According to rMS-RPBEl, monoclinic BaPt₂GeBi (P2₁/m) has a DOS near EF (about ±0.2 eV) of 0.381 states/eV per atom.
According to MS-B86bl, the (100) tetragonal Al₂Cu₂Ca surface (I4/mmm) (slab thickness = 8.3 Å) (remark: doubtful) has a DOS near EF (about ±0.2 eV) of 0.491 states/eV per atom.
At the HSE level, a (110) surface slab of MnMoV₂ (around 8 angstroms thick, outermost manganese swapped out for hafnium) shows a DOS near EF (about ±0.2 eV) of 0.689 states/eV per atom.
At the DFT-LDA level, the (100) tetragonal Pt₂LaMg₂ surface (I4/mmm) (slab thickness = 10.2 Å) (remark: doubtful) shows a DOS near EF (about ±0.2 eV) of 0.384 states/eV per atom.
At the r²SCAN+rVV10 level, the (110) surface of Hf2TaNi (P4/mmm) (6.6 Å film) shows a DOS near EF (about ±0.2 eV) of 0.897 states/eV per atom.
At the vdW-DF3-opt1 level, the (11-20) surface of Ca5ZnPb3 (P63/mcm) (9.4 Å film) shows a DOS near EF (about ±0.2 eV) of 0.767 states/eV per atom.
According to vdW-DF2, the (100) surface of V2GeO6 (C2/m) (20.6 Å film) has a DOS near EF (about ±0.2 eV) of 0.364 states/eV per atom, a spin polarisation of the electronic states near the Fermi level of 97.18 % and a maximum site-projected spin moment of 1.134 μB.
At the r²SCAN+SOC level, the (11-20) surface of GdAl2Si2 (P-3m1) (6.3 Å film) shows a DOS near EF (about ±0.2 eV) of 0.272 states/eV per atom, a maximum site-projected spin moment of 6.870 μB and a magnitude of the largest atomic orbital magnetic moment of 0.007 μB.